Calculated properties

Calculations on Sc2ZrIn [I4/mmm] with DFT (PBEsol) yield a Debye temperature (elastic) of 316.3 K.
Calculations on Mo substituting for Ta in TaPt9Cu2 [P4/mmm] (1 in 4) with N12 yield a mean density of states in a window of roughly ±0.4 eV centred on EF of 0.889 states/eV per atom.
With HSE06 hybrid DFT, we obtain for a Tl_{i}^0 center in Cs4TlCl5 [I4] (40-atom supercell) a theoretical maximum bandgap in the neighbourhood of the Fermi energy of 2.643 eV, a theoretical HOMO-LUMO gap of 1.270 eV, a net spin magnetization integrated over the cell of 1 μB and a largest atomic spin magnetic moment of 0.190 μB.
With BEEF-vdW, we obtain for ScIrCoGa [F-43m] a mean density of states in a window of roughly ±0.2 eV centred on EF of 0.261 states/eV per atom and an average band velocity magnitude at EF of 3.189 10⁵ m/s.
With DFT (PBEsol), we obtain for Ti substituting for V in VTaO4 [I-4m2] (1 in 5) a substitution energy of -2.04 eV.
With HISS, we obtain for the (11-20) surface of Sc2ZrO [P63/mmc] (4.7 Å film) a work function Φ of 3.17 eV.
Calculations on a Zr_{Ca} center in CaC6 [P6_3/mmc] (sublattice concentration 1/8) with DFT (PBEsol) yield a mean density of states in a window of roughly ±0.4 eV centred on EF of 0.187 states/eV per atom.
Calculations on a V_{As}^0 center in K3Au3As2 [R-3m] (32 atoms per supercell, pure elements as reference) with DFT (PBEsol) yield a ΔEf of 2.15 eV.
Calculations on the TiNb2Mo3 (100) surface [Cmm2] (9.5-Å-thick slab) with r2SCAN meta-GGA yield a mean density of states in a window of roughly ±0.2 eV centred on EF of 1.017 states/eV per atom.
Calculations on a Br_{Te} center in tetradymite-type Sb2SeTe2 (sublattice concentration 1/14) with r²SCAN+D3(BJ) yield a unit cell dimension a of 4.238 Å, a unit cell dimension c of 30.13 Å, an average distance from the impurity site to the 3 nearest atoms of 3.105 Å and an atomic volume change ΔΩ/Ω0 of 0.465 %.
Calculations on Sn14SiC [I-42m] with r2SCAN meta-GGA yield a mean density of states in a window of roughly ±0.4 eV centred on EF of 0.161 states/eV per atom and an excess enthalpy over a mechanical mixture of P-4m2 Sn7Si and P-4m2 Sn7C of -17.94 meV/atom.
With HSE06 hybrid DFT, we obtain for a (11-20) slab of WN2 (tungsten dinitride) [P6_422] (9.7-Å-thick slab) a theoretical energy gap of 0.00 eV.
With DFT (PBEsol), we obtain for Ti9Al4Ga2 [Cm] a crystal density of 4.726 g cm⁻³, an average nearest-neighbor distance ⟨dNN⟩ of 2.659 Å, a unit cell dimension a of 7.689 Å, a lattice constant b of 13.34 Å, a unit cell dimension c of 5.301 Å and an angle β between the conventional lattice vectors a and c of 118.8 deg.
Calculations on a (100)-oriented film of Fe2CoPdNi2 (~11 Å thick, indexed on the ordered crystal's axes, outermost Ni replaced by Ir) with HSE12s yield a net spin moment of 1.84 μB per atom.
With PET-MAD-S 1.6 (machine-learned potential), we obtain for Be2HgZnTe4 [P3m1] a lowest ω_opt(Γ) (< 0 if imaginary) of 26.54 1/cm.
With BEEF-vdW, we obtain for a V_{Ir}^0 center (4-fold site) in SrIr2GaSn [P4/nmm] (30-atom supercell) a mean density of states in a window of roughly ±0.4 eV centred on EF of 0.505 states/eV per atom.
Calculations on the pyrite-type SiN2 (110) surface (7.9-Å-thick slab) with BEEF-vdW (remark: doubtful: it includes the strain energy of another functional's geometry) yield a surface energy σ of 4.43 J m-2.
With mTASK, we obtain for an As_{S} center in TaPt2SSe5 [P3m1] (sublattice concentration 1/4) a mean density of states in a window of roughly ±0.4 eV centred on EF of 0.233 states/eV per atom.
Calculations on the In5GaP6 (100) surface [C2] (12.3-Å-thick slab) with HISS (remark: doubtful: it includes the strain energy of another functional's geometry) yield a surface energy σ of 0.78 J m-2.
With HSE06 hybrid DFT, we obtain for a neutral In interstitial in In6GaAs6Sb [P1] (28-atom cell, from the pure elements) (remark: doubtful) a ΔEf of 2.60 eV.
With DFT (PBEsol), we obtain for CaY2Au3 [P4/mmm] a mean density of states in a window of roughly ±0.4 eV centred on EF of 0.605 states/eV per atom.
With MS2, we obtain for a (101) slab of CdS (cadmium(II) sulfide) [P4_2/mnm] (10.7-Å-thick slab) a theoretical energy gap of 1.97 eV. In the lab, bulk CdS (phase not stated) shows a band gap of 2.42 eV (direct, bulk).
Calculations on Sn substituting for Hf in Ti3Hf2C2N3 [R-3m] (1 in 8) with r²SCAN+SOC yield a substitution energy of 6.35 eV.
Calculations on a V_{Cs}^0 center in Cs2KRhF6 [Fm-3m] (40 atoms per supercell, pure elements as reference) with vdW-DF2 (remark: doubtful: it includes the strain energy of another functional's geometry) yield a ΔEf of 4.78 eV.
With r2SCAN meta-GGA, we obtain for HfGaS [P4/nmm] a mean density of states in a window of roughly ±0.4 eV centred on EF of 0.339 states/eV per atom.
Calculations on a (110)-oriented film of VNi5 (~9 Å thick ({311} of the parent cubic lattice), outermost Ni replaced by Co) with DFT (PBEsol) (remark: doubtful) yield a work function Φ of 4.67 eV.
With r²SCAN+rVV10, we obtain for a Nb_{Mo} center (site 2 of 2) in α-nickel(II) molybdate [C2/m] (25% Nb substitution) a net spin magnetization integrated over the cell of 7 μB and a largest atomic spin magnetic moment of 1.641 μB.
With PET-OMAD-S (machine-learned potential), we obtain for LaPdGe2Si [I4mm] a stiffness matrix element C44 of 40.69 GPa, a Poisson's ratio (Hill) of 0.339, a longitudinal sound velocity vl (polycrystalline) of 4.467 km s⁻¹, a S-wave velocity of the polycrystalline material of 2.207 km s⁻¹ and a Debye temperature (elastic) of 276.3 K.
Calculations on a neutral H interstitial in La2Pd4GaAl3 [C222] (30-atom cell) with DFT (PBEsol) yield a mean density of states in a window of roughly ±0.4 eV centred on EF of 0.618 states/eV per atom.
Calculations on the CaTiN2 (100) surface [Pmmn] (3.6-Å-thick slab) with mTASK yield an IP of 2.86 eV.
Calculations on Ru4Al5Ge [Cmmm] with DFT-LDA yield a theoretical energy gap of 0.00 eV.
With HSE06 hybrid DFT, we obtain for VO2 (vanadium(IV) oxide) [C2/m] (remark: doubtful) a theoretical energy gap of 0.53 eV. When VO2 (P21/c) is measured, the band gap is 0.7 eV (300 K).